First-principles data

Calculations on a surface Ir atom (bonded to 9 Ir, and to Cl of the adsorbate; 0.1 Å above the adsorbate-free surface's top heavy atom; one of 3 alike) beside intact adsorbed SiHCl3 on bare Ir(111) surface (areal coverage of 0.98 per square nanometer) with r2SCAN+rVV10 (remark: partly dissociated, with a bond stretched by over 18%; at best metastable, as a reacted form is lower) yield a smallest bonded Ir–Ir distance of 2.68 Å, an Ir-Ir bond length (max) of 2.79 Å and a bond length between surface Ir and adsorbate Cl of 2.42 Å.